perovskite TiYO3 [Pnma] was studied in r²SCAN, where its shear modulus G equals 84 GPa and its elastic modulus (E) equals 219 GPa. SiTe [Cmc2_1] was studied in r2SCAN+rVV10, where its shear modulus G equals 19 GPa and its elastic modulus (E) equals 46 GPa. Within r²SCAN, CaGd4O7 [P-1] is found to have a shear modulus G of 51 GPa and an elastic modulus (E) of 136 GPa. the copper vanadium oxide CuV5O12 [C2] was studied in r2SCAN+U, where its shear modulus G equals 33 GPa and its elastic modulus (E) equals 86 GPa. Sm2Ru5Ga9 [I4/mmm] was studied in r²SCAN, where its shear modulus G equals 85 GPa and its elastic modulus (E) equals 215 GPa. the sodium strontium vanadium oxide NaSrVO4 [Cmcm] was studied in r²SCAN, where its shear modulus G equals 24 GPa and its elastic modulus (E) equals 63 GPa. Experiment gives GeS2 (amorphous) a shear modulus of 6.06 GPa (glass, listed for glass transition range) and a Young's modulus of 20 GPa. tetragonal GeS2 [I-42d] was studied in r2SCAN+rVV10, where its shear modulus G equals 17 GPa and its elastic modulus (E) equals 42 GPa. the yttrium hafnium nitride Y3HfN4 [C2/m] was studied in r²SCAN, where its shear modulus G equals 145.8 GPa and its elastic modulus (E) equals 350 GPa. Within r2SCAN+rVV10, LiBeAs [P4/nmm] is found to have a shear modulus G of 39 GPa and an elastic modulus (E) of 95 GPa. the vanadium nitride V3N2 [R-3c] was studied in r²SCAN, where its shear modulus G equals 137 GPa and its elastic modulus (E) equals 356 GPa. the Ti-Pd compound TiPd [P4/nmm] (non-spin-polarized) was studied in r²SCAN, where its shear modulus G equals 51 GPa and its elastic modulus (E) equals 138 GPa. Fe5Ga2Si [I4/mmm] was studied in r²SCAN, where its shear modulus G equals 72 GPa and its elastic modulus (E) equals 188 GPa. Ca3Pd7B2 [R-3m] was studied in r²SCAN, where its shear modulus G equals 48 GPa and its elastic modulus (E) equals 126 GPa. GaSnO3 [P-31m] was studied in r²SCAN, where its shear modulus G equals 41 GPa and its elastic modulus (E) equals 109 GPa. the copper cadmium fluoride CuCdF4 [P2_1/c] was studied in r2SCAN+U, where its shear modulus G equals 23 GPa and its elastic modulus (E) equals 60 GPa. hexagonal La2O3 was studied in r2SCAN+U, where its shear modulus G equals 43 GPa and its elastic modulus (E) equals 115 GPa.